Calculated properties

With r2SCAN+rVV10, we obtain for (1-ethyl-1,4-cyclohexadiene)(ethylbenzene)ruthenium adsorbed on a full inhibitor layer of acetic acid (bound by AcOH + OH* → C2H3O2* + H2O; 3.4 per nm²), less one molecule per cell, on a-SiO$_{2}$ (4.1 OH/nm²) (in-plane cell area 1.45 nm²) (remark: crowded by its periodic images; one patch of a glass that a learned potential made; the slab has a lower form) a nearest-neighbour distance from the molecule's H to surface Si of 2.80 Å, an elevation of the precursor's Ru above the highest non-hydrogen atom of the undisturbed layer of 0.2 Å and a net Bader charge of the adsorbed molecule of 0.03 e.